First-principles data

Task: estimate the HSE06+BSE result for hexagonal Gd$_2$O$_3$ (#164) (+1.8% shear deformation between [11-20] and [1-100]) (remark: doubtful: the k-points may have missed a band edge, or a crossing of bands).
Answer: first bright exciton energy E$_X$ 5.260 eV